Calculated properties

When the gas-phase dissociative ionization e⁻ + MoOCl(OEt) → MoOCl⁺ + OEt + 2 e⁻ is calculated with ωB97M-V//ωB97X-D3(BJ) (remark: not checked against measurements; a structure keeps a stray imaginary mode), the thermochemical threshold energy at 0 K is 12.33 eV.
When thermal ALD of Ru on Ru(0001) from Ru(PhEt)(chd), then HCOOH (doses: 10 Pa for 2 s then 100 Pa for 10 s, with 5 s purges, PhEt: ethylbenzene, chd: 1,3-cyclohexadiene) is calculated with a mean-field microkinetic model on optB88-vdW//rev-vdW-DF2 (worse than guessing on published processes) (remark: this model missed its lab check; the model has no sink for the precursor's carbon, so any that stays limits growth; self-limited growth), the net Ru growth per cycle (400 °C) is 1.5 atoms/nm².